Calculated properties

Crystal; System; Theory; Remark; NQCC C_Q for ¹⁷O [MHz]
amorphous ternary oxide containing indium and gallium in a mole ratio of 3 to 1; O atom (bonded to 3 In and 1 Ga at 1.91 to 2.52 Å), sample 8, generated by quenching, no defect introduced; HSE06 on r2SCAN geometries; "such values missed their lab check; a learned potential made the glass"; -1.93